Simulation summary

V4Cr [R-3m, no. 166]; MACE-MPA-0 (machine-learned potential); lowest optical phonon at the zone centre (negative if imaginary): 213.3 cm⁻¹
PdIr3Ge2 [P-6m2, no. 187]; PET-OMat-S (machine-learned potential); lowest optical phonon at the zone centre (negative if imaginary): -56.09 cm⁻¹
C10H8Br2Fe [P21], at 1 GPa; r2SCAN+D3(BJ); lowest optical phonon at the zone centre (negative if imaginary): 35.93 cm⁻¹
C7H3F2N [P21/m, no. 11], external pressure of 4 GPa; HSE06+D3(BJ); lowest optical phonon at the zone centre (negative if imaginary): 45.69 cm⁻¹
Sc3Pd2GaSn3 [P-6]; MACE-MPA-0 (machine-learned potential); lowest optical phonon at the zone centre (negative if imaginary): 66.70 cm⁻¹
V3Cu [Cmmm, no. 65]; SevenNet-0 (machine-learned potential) (remark: doubtful: it relaxed to a cell whose proportions differ from the given one's by over 8%); lowest optical phonon at the zone centre (negative if imaginary): 76.58 cm⁻¹
Co2MnNi6 [C2/m]; MACE-MPA-0 (machine-learned potential); lowest optical phonon at the zone centre (negative if imaginary): 124.6 cm⁻¹
C2H6Cl5TaTe [Cmc21, no. 36]; rVV10; lowest optical phonon at the zone centre (negative if imaginary): 17.82 cm⁻¹
Pd2Ni3In2 [C2/m, no. 12]; MACE-MPA-0 (machine-learned potential); lowest optical phonon at the zone centre (negative if imaginary): 68.49 cm⁻¹
InBr [Cmcm, no. 63], (010) biaxial strain, ε = -1.5%; AM05; lowest optical phonon at the zone centre (negative if imaginary): 22.98 cm⁻¹
Os3Pd4 [C2/m]; PET-OMat-S (machine-learned potential); lowest optical phonon at the zone centre (negative if imaginary): 63.02 cm⁻¹
α-Mg2V2O7, -1% [010] uniaxial strain; HSE; lowest optical phonon at the zone centre (negative if imaginary): 119.3 cm⁻¹
Ca5Au4Cd [P4/mmm]; SevenNet-0 (machine-learned potential); lowest optical phonon at the zone centre (negative if imaginary): 25.69 cm⁻¹
Ga2SnI6 [R3, no. 146]; SevenNet-0+D3(BJ) (machine-learned potential); lowest optical phonon at the zone centre (negative if imaginary): 23.61 cm⁻¹
URuSb2 [P4/nmm]; r²SCAN (remark: doubtful); lowest optical phonon at the zone centre (negative if imaginary): 67.92 cm⁻¹
ScPtSi [I41md, no. 109]; MACE-MPA-0 (machine-learned potential); lowest optical phonon at the zone centre (negative if imaginary): 69.85 cm⁻¹
Mg2GaO4 [I4/mmm, no. 139]; MACE-MPA-0 (machine-learned potential); lowest optical phonon at the zone centre (negative if imaginary): -211.9 cm⁻¹
NbFeSb [P63mc, no. 186]; SevenNet-0 (machine-learned potential); lowest optical phonon at the zone centre (negative if imaginary): 79.37 cm⁻¹
Pt3Au [Pm-3m]; GGA-PBEsol; lowest optical phonon at the zone centre (negative if imaginary): 116.1 cm⁻¹
MnSiN2 [P63/mmc, no. 194]; HSE (remark: not the ground state); lowest optical phonon at the zone centre (negative if imaginary): 124.8 cm⁻¹
Sn3SiO8 [C222]; GGA-PBEsol; lowest optical phonon at the zone centre (negative if imaginary): 82.23 cm⁻¹; mean electronic relative permittivity: 4.044; long-wavelength refractive index (mean over directions): 2.011
Ca3CoO [Pm-3m, no. 221]; PET-OMat-S (machine-learned potential); lowest optical phonon at the zone centre (negative if imaginary): 100.5 cm⁻¹
MgPd5Ag2 [I4/mmm, no. 139]; HSE; lowest optical phonon at the zone centre (negative if imaginary): 85.79 cm⁻¹
TiV5 [Cmmm]; MACE-MPA-0 (machine-learned potential); lowest optical phonon at the zone centre (negative if imaginary): 110.5 cm⁻¹
eta-UO3, strained +3.6% in shear between [100] and [010]; r²SCAN; lowest optical phonon at the zone centre (negative if imaginary): 64.49 cm⁻¹; mean electronic relative permittivity: 5.771; long-wavelength refractive index (mean over directions): 2.402
Sc2Zr3Co2 [C2/m, no. 12]; GGA-PBEsol; lowest optical phonon at the zone centre (negative if imaginary): 92.15 cm⁻¹
Fe4IrNiSi2 [P-4m2, no. 115]; PET-OMat-S (machine-learned potential); lowest optical phonon at the zone centre (negative if imaginary): 92.57 cm⁻¹
In4NPAs2 [P3m1, no. 156]; PET-OMAD-S (machine-learned potential); lowest optical phonon at the zone centre (negative if imaginary): 32.90 cm⁻¹
Fe6GaMg [P4/mmm]; GGA-PBEsol; lowest optical phonon at the zone centre (negative if imaginary): 155.2 cm⁻¹
BaAgCuSb2 [P4/nmm, no. 129]; HSE; lowest optical phonon at the zone centre (negative if imaginary): 43.17 cm⁻¹
UBC [Cmcm, no. 63]; PET-OMat-S (machine-learned potential); lowest optical phonon at the zone centre (negative if imaginary): 117.8 cm⁻¹
C24H12Cl4N4O2S8 [P-1, no. 2], external pressure of 1 GPa; rVV10; lowest optical phonon at the zone centre (negative if imaginary): 42.43 cm⁻¹